Within transition-state theory on r²SCAN+rVV10, a single Cu adatom at an Zn-substituted A-type step of Cu(111), with every second edge atom replaced by Zn (remark: this method missed its lab check on barriers; the added element's arrangement is assumed; the prefactor is assumed, and may be tenfold off) is found to have a rate per path of descending the step by exchange (25 °C) of 2.7e+07 s⁻¹, a rate per path of descending the step by exchange (100 °C) of 2.5e+08 s⁻¹, a rate per path of descending the step by exchange (250 °C) of 3.3e+09 s⁻¹ and a rate per path of descending the step by exchange (400 °C) of 1.4e+10 s⁻¹.